Calculated properties

Calculations on diffusion of interstitial aluminum in iridium oxide (IrO<sub>2</sub>) [P4<sub>2</sub>/mnm, tetragonal] with HSE06 on r2SCAN geometries (remark: not checked against measurements; a hybrid on so coarse a k-mesh is unreliable in a metal) yield a migration barrier E<sub>m</sub> (∥ [001]) of 0.48 eV. Calculations on diffusion of the pair of substitutional Ge and a vacancy on Si sites along the Σ19 (331)[1-10] symmetric tilt grain boundary in diamond-cubic Si (in the 0 charge state) with DFT (r2SCAN) (remark: not checked against measurements; not relaxed in its magnetic state) yield a ΔE<sub>m</sub> ([1-10]) of 1.51 eV, a ΔE<sub>m</sub> ([11-6]) of 1.98 eV, an excess migration barrier over bulk for the easiest direction of 0.99 eV and a migration barrier in the easiest direction minus the bulk's, plus the segregation energy of -0.10 eV. With DFT (r2SCAN), we obtain for a single Ru vacancy at the mixed Ru/Si-terminated RuSi(211) surface (CsCl type) (unreconstructed) (remark: this method missed its lab check on pure metals' adatoms; a lower path may exist; may include the magnetism of the slab's underside; uses lower magnetic states in which it wasn't relaxed; this ideal face wouldn't be stable in equilibrium) a migration energy perpendicular to [01-1] of 3.23 eV. Calculations on diffusion of interstitial chromium in β-Si<sub>3</sub>N<sub>4</sub> (path: the lowest for long-range travel along one line, charge +1) with DFT (PBEsol) (remark: not checked against measurements) yield a migration energy ΔE<sub>m</sub> of 0.17 eV and a ΔV<sub>m</sub> (> 0 if the migration barrier rises under compression) of 0.1 Å3. Calculations on Al_Li-V_Li pair in LiAl intermetallic [Fd-3m, cubic] with RPBE (remark: the same calculation in r2SCAN missed its lab check on diffusion in compounds) yield a migration energy ΔE<sub>m</sub> of 0.15 eV. Calculations on Mo_Al-V_Al pair in Al<sub>8</sub>Mo<sub>3</sub> intermetallic [C2/m, monoclinic] (β = 101°) with DFT (r2SCAN) (remark: this method missed its lab check on diffusion in compounds; a lower path may exist; uses lower magnetic states in which it wasn't relaxed) yield a migration barrier along the a axis of 2.60 eV, a sum of defect formation energy and migration barrier along a, stoichiometric crystal at 300 °C of 5.28 eV, an activation energy for a-axis migration, measured from the lowest-lying metastable configuration on the path of 2.09 eV, an E<sub>m</sub> along b of 1.86 eV, an E<sub>f</sub> + E<sub>m</sub> for diffusion along [010], stoichiometric crystal at 300 °C of 4.54 eV and an E<sub>m</sub> (∥ b) from the lowest metastable minimum on the path of 1.46 eV. With DFT (PBEsol), we obtain for diffusion of interstitial tin in 3C-SiC (path: the lowest for long-range travel, charge +4) (remark: not checked against measurements) a migration energy ΔE<sub>m</sub> of 4.44 eV. Calculations on the W vacancy on Si/W-terminated W5Si3-type W5Si3(101) (ideal cut) with DFT (PBEsol) (remark: the same calculation in r2SCAN missed its lab check on pure metals' adatoms; a lower path may exist; another, rearranged cut of this plane is lower; this ideal face wouldn't be stable in equilibrium; the path runs obliquely to this direction) yield a migration energy E<sub>m</sub> for motion along [-1-11] of 3.37 eV, an activation energy Q for [-1-11] diffusion, formation plus migration, at exact stoichiometry and 300 °C of 3.83 eV, a migration energy perpendicular to [-1-11] of 3.37 eV and a Q<sub>⊥</sub> (E<sub>f</sub> + E<sub>m</sub>) for diffusion perpendicular to [-1-11], stoichiometric crystal at 300 °C of 3.83 eV. With DFT (r2SCAN), we obtain for As migration by the vacancy mechanism in C [Fd-3m] (path: the lowest for long-range travel, on C's site, paired with a vacancy of C, charge -1) (remark: depends on the cell's size) a migration energy ΔE<sub>m</sub> of 8.45 eV. With RPBE, we obtain for Cu_Al-V_Al pair in CuAl intermetallic [C2/m, monoclinic] (β = 125°) (remark: the same calculation in r2SCAN missed its lab check on diffusion in compounds; its lowest form is Cu vacancy plus 2 × Cu on Al's site; a lower path may exist; the path runs obliquely to this direction) a migration barrier along c of 1.33 eV, an activation energy for diffusion along c (formation + migration), stoichiometric crystal at 300 °C of 2.44 eV and an E<sub>m</sub> (∥ c) from the lowest metastable minimum on the path of 1.18 eV. With RPBE on r2SCAN geometries, we obtain for Al migration by the vacancy mechanism in CuAl2 [I4/mcm] (self-diffusion) (remark: not checked against measurements; activation energies built on it missed their lab check) a barrier to migration parallel to the (110) plane of 0.53 eV and an upper bound on the 3D migration barrier of 0.90 eV. With RPBE, we obtain for an Cu adatom on the (210) surface of fcc Cu (in a larger supercell of 180 lattice sites, no surface reconstruction) (remark: the same calculation in r2SCAN missed its lab check; this ideal face wouldn't be stable in equilibrium) a migration energy E<sub>m</sub> for motion along [001] of 0.60 eV and a migration energy perpendicular to [001] of 0.75 eV. With hybrid DFT (HSE06), we obtain for V<sub>Ga</sub>-mediated Fe<sub>Ga</sub> diffusion in gallium nitride (GaN) (path: the lowest for long-range travel within one plane, charge -3) (remark: not checked against measurements) a migration energy ΔE<sub>m</sub> of 2.17 eV. With optB86b-vdW on r2SCAN geometries, we obtain for V<sub>Ta</sub> migration in Ta [Im-3m, cubic] (self-diffusion) (remark: not checked against measurements) a migration energy for three-dimensional diffusion of 0.79 eV. With PBEsol on r2SCAN geometries, we obtain for vacancy-mediated migration of aluminum in tantalum nitride (TaN) [P-6m2, hexagonal] (Ta-site substitutional–vacancy pair, vacancy also on the Ta site) (remark: not checked against measurements; a structure wasn't relaxed in its final electronic state; activation energies built on it missed their lab check) a barrier to migration parallel to the (001) plane of 3.37 eV, an upper bound on the 3D migration barrier of 4.15 eV and a peak energy of the highest impurity–vacancy exchange step, measured from the most strongly bound impurity–vacancy pair of 1.17 eV. Calculations on diffusion of interstitial boron in HfSiO<sub>4</sub> [I4<sub>1</sub>/amd, tetragonal] (path: the lowest for long-range travel along one line, charge +3) with DFT (r2SCAN) (remark: not checked against measurements) yield a migration energy ΔE<sub>m</sub> of 0.54 eV, a ΔV<sub>m</sub> (> 0 if the migration barrier rises under compression) of 1.7 Å3, a slope of migration energy vs. tensile biaxial strain in the (001) plane of -58 meV/%, a smallest signed change in migration barrier per unit tensile strain over all orientations, uniaxial stress along [100] of -37 meV/% and a highest change in migration barrier per unit tensile strain over all orientations, uniaxial stress along [100] of -17 meV/%. Calculations on the Al vacancy on the Al-terminated (112) surface of D0_22 Al<sub>3</sub>Hf (surface atoms displaced to the lowest-energy structure found in the as-cut cell) with RPBE (remark: the same calculation in r2SCAN missed its lab check on pure metals' adatoms; its lowest form is Hf vacancy plus Hf on Al's site) yield a migration energy E<sub>m</sub> for motion along [11-1] of 1.75 eV, an activation energy Q for [11-1] diffusion, formation plus migration, at exact stoichiometry and 300 °C of 2.61 eV, a migration barrier along [11-1] relative to the lowest metastable state on the path of 1.36 eV, a migration energy perpendicular to [11-1] of 0.82 eV, a Q<sub>⊥</sub> (E<sub>f</sub> + E<sub>m</sub>) for diffusion perpendicular to [11-1], stoichiometric crystal at 300 °C of 1.69 eV and a diffusion barrier across [11-1] measured from the lowest-energy metastable state on the pathway of 0.44 eV. With RPBE, we obtain for the Sc monovacancy on the Si termination of CrB-type ScSi(110) (unreconstructed, termination with the lowest surface energy) (remark: the same calculation in r2SCAN missed its lab check on pure metals' adatoms; its lowest form is 2 × Si vacancy plus Sc vacancy plus 2 × Si adatom; a lower path may exist; a lower form of the defect may exist; uses lower magnetic states in which it wasn't relaxed; this ideal face wouldn't be stable in equilibrium) a migration energy E<sub>m</sub> for motion along [001] of 1.97 eV, an activation energy Q for [001] diffusion, formation plus migration, at exact stoichiometry and 300 °C of 3.11 eV, a migration barrier along [001] relative to the lowest metastable state on the path of 1.20 eV, an E<sub>TS</sub> − E(unreconstructed defect) for migration along [001] of 1.16 eV, a migration energy perpendicular to [001] of 5.94 eV and a Q<sub>⊥</sub> (E<sub>f</sub> + E<sub>m</sub>) for diffusion perpendicular to [001], stoichiometric crystal at 300 °C of 7.08 eV. With DFT (PBEsol), we obtain for V<sub>Ti</sub>-mediated Zn<sub>Ti</sub> diffusion in C54 TiSi<sub>2</sub> (path: the lowest for long-range travel along one line) (remark: not checked against measurements) a migration energy ΔE<sub>m</sub> of 3.85 eV, a ΔV<sub>m</sub> (> 0 if the migration barrier rises under compression) of 9.8 Å3, a slope of migration energy vs. tensile biaxial strain in the (001) plane of -134 meV/% and a slope of the hopping barrier versus tensile strain for uniaxial loading along [100] of -24 meV/%. Calculations on diffusion of interstitial titanium in molybdenum nitride (Mo<sub>2</sub>N) [I4<sub>1</sub>/amd, tetragonal] with optB86b-vdW on r2SCAN geometries (remark: not checked against measurements; the host's order may not be its lowest; the perfect host can distort, which makes this less sure; a lower, rearranged form of the interstitial may be missing; a lower path may be missing) yield a migration barrier E<sub>m</sub> (∥ [100]) of 0.32 eV, a migration energy for three-dimensional diffusion of 0.53 eV and a highest saddle-point energy along the Ti diffusion path relative to bulk Ti of 4.71 eV. Calculations on Ag migration by the vacancy mechanism in NiSi [Pnma] (on Si's site, paired with a vacancy of Si, axes b < a < c) with PBEsol on r2SCAN geometries (remark: not checked against measurements; an upper bound; activation energies built on it missed their lab check) yield a migration barrier E<sub>m</sub> (∥ [010]) of 1.37 eV, an upper bound on the 3D migration barrier of 1.72 eV and a peak energy of the highest impurity–vacancy exchange step, measured from the most strongly bound impurity–vacancy pair of 0.43 eV. Calculations on Co migration by the interstitial mechanism in HfO2 [Pca21] (path: the lowest for long-range travel along one line, charge +3) with DFT (r2SCAN) (remark: a change of spin could lower the barrier; not checked against measurements) yield a migration energy ΔE<sub>m</sub> of 2.88 eV and a ΔV<sub>m</sub> (> 0 if the migration barrier rises under compression) of -1.3 Å3. Calculations on a single Si vacancy on CaSi<sub>2</sub>(11-20) (R-3m phase, Ca/Si termination) (surface atoms displaced to the lowest-energy structure found in the as-cut cell) with RPBE (remark: the same calculation in r2SCAN missed its lab check on pure metals' adatoms; uses lower magnetic states in which it wasn't relaxed; this form of the face wouldn't be stable in equilibrium; the path runs obliquely to this direction) yield a migration energy E<sub>m</sub> for motion along [1-10] of 1.58 eV and a migration energy perpendicular to [1-10] of 1.58 eV. Calculations on the Al adatom on Al-terminated L10 TiAl(100) (unreconstructed, termination with the lowest surface energy) with RPBE (remark: the same calculation in r2SCAN missed its lab check on pure metals' adatoms; uses lower magnetic states in which it wasn't relaxed) yield a migration energy E<sub>m</sub> for motion along [010] of 0.19 eV, an activation energy Q for [010] diffusion, formation plus migration, at exact stoichiometry and 300 °C of 1.04 eV, a migration energy perpendicular to [010] of 0.40 eV and a Q<sub>⊥</sub> (E<sub>f</sub> + E<sub>m</sub>) for diffusion perpendicular to [010], stoichiometric crystal at 300 °C of 1.26 eV.